Q: What does r²SCAN+rVV10 give for a slab model of the monoclinic HfO2 (-111) surface (P21/c, free-standing, 6 cation layers) (with 2 H2O taken up on each face, doped with 2 Al for Hf and 1 O vacancy per 44 Å² cell, dopants in the outermost cation layer) (remark: not checked against measurements; includes a lasting rearrangement of the host)?
A: The mean doping-induced bond-vector change in cation layer 1 from the dopant-side face is 0.67 Å, the mean doping-induced bond-vector change in cation layer 2 from the dopant-side face is 0.09 Å, the mean doping-induced bond-vector change in cation layer 3 from the dopant-side face is 0.02 Å, the mean doping-induced bond-vector change in cation layer 4 from the dopant-side face is 0.01 Å, the mean doping-induced bond-vector change in cation layer 5 from the dopant-side face is 0.00 Å and the mean doping-induced bond-vector change in cation layer 6 from the dopant-side face is 0.00 Å.

Q: What does r²SCAN+rVV10 give for a free-standing (101) film of 6 cation layers cut from tetragonal (P42/nmc) Hf0.5Zr0.5O2 (indexed on a 3.6 × 3.6 × 5.2 Å cell, Hf and Zr in alternate planes, with 2 H2O taken up on each face, doped with 1 Ti for Hf per 45 Å² cell, dopants in the second cation layer at the face with the higher vacuum level before doping) (remark: not checked against measurements; sensitive to the arrangement of H)?
A: The layer-resolved mean bond-vector change on doping, cation layer 1 from the higher-E_vac face of the pristine film is 0.11 Å, the layer-resolved mean bond-vector change on doping, cation layer 2 from the higher-E_vac face of the pristine film is 0.15 Å, the layer-resolved mean bond-vector change on doping, cation layer 3 from the higher-E_vac face of the pristine film is 0.08 Å, the layer-resolved mean bond-vector change on doping, cation layer 4 from the higher-E_vac face of the pristine film is 0.03 Å, the layer-resolved mean bond-vector change on doping, cation layer 5 from the higher-E_vac face of the pristine film is 0.01 Å and the layer-resolved mean bond-vector change on doping, cation layer 6 from the higher-E_vac face of the pristine film is 0.01 Å.